1. NaCu2F6 in C2/m: r2SCAN cathode specific energy vs. Na metal 574 Wh/kg